{"formula": "AgLiWO4", "sg": "C2, monoclinic", "case": "ordered variant in C2", "xc": "r2SCAN", "E_form [eV atom⁻¹]": -1.58}
{"formula": "Nb2CSe2", "sg": "P-3m1, trigonal", "xc": "RPA@r²SCAN", "E_form [eV atom⁻¹]": -0.89}
{"formula": "Ca7In3O2", "sg": "Cmmm, orthorhombic", "xc": "MACE-MPA-0 (machine-learned potential)", "E_form [eV atom⁻¹]": -1.30}
{"formula": "Nb3SeS", "sg": "Cmcm", "xc": "r2SCAN", "remark": "doubtful: it includes the strain energy of another functional's geometry", "E_form [eV atom⁻¹]": -0.76}
{"formula": "PbCd3S3Se", "sg": "R3m, rhombohedral", "xc": "PET-OMAD-S (machine-learned potential)", "E_form [eV atom⁻¹]": -0.52}
{"formula": "Zr3TaSb2As2", "sg": "P-6m2, hexagonal", "xc": "HSE06", "remark": "doubtful: it includes the strain energy of another functional's geometry", "E_form [eV atom⁻¹]": -0.91}
{"formula": "Ga3Te2Se2", "sg": "C2/m, monoclinic", "xc": "HSE06", "E_form [eV atom⁻¹]": -0.34}
{"formula": "LiScSn2O6", "sg": "R3", "xc": "LDA", "remark": "doubtful: it includes the strain energy of another functional's geometry", "E_form [eV atom⁻¹]": -2.50}
{"formula": "PdIn2SnO6", "sg": "R3, rhombohedral", "xc": "HSE06", "E_form [eV atom⁻¹]": -1.14}
{"formula": "K2CAs2", "sg": "I4/mmm, tetragonal", "xc": "r2SCAN", "E_form [eV atom⁻¹]": -0.01}
{"formula": "SrCa3Ge6", "sg": "Pm", "xc": "r²SCAN-L", "remark": "doubtful: it includes the strain energy of another functional's geometry", "E_form [eV atom⁻¹]": -0.37}
{"formula": "SrMgZn2Ga2", "sg": "P-3m1", "xc": "PET-OMat-S (machine-learned potential)", "E_form [eV atom⁻¹]": -0.29}